DFT results

[r²SCAN+U+rVV10] orthorhombic Fe2Sr3O5 (#71): density = 5.25 g/cm^3, energy relative to competing phases = 13 meV per atom
[r²SCAN+rVV10] Y2Rh3B3C2 (P4/nmm): density = 7.17 g/cm^3, energy relative to competing phases = 29 meV per atom, cohesive energy = 6.71 eV per atom, total density of states (TDOS) at E_F = 0.34 per eV per atom
[GGA-PBE] Hf5NiAu4 (P4/n): density = 15.16 g/cm^3, energy relative to competing phases = 50 meV per atom, cohesive energy = 5.39 eV per atom, total density of states (TDOS) at E_F = 0.59 per eV per atom
[r²SCAN] rhombohedral V2TaKO8 (#148), no spin: density = 4.17 g/cm^3, cohesive energy = 6.10 eV per atom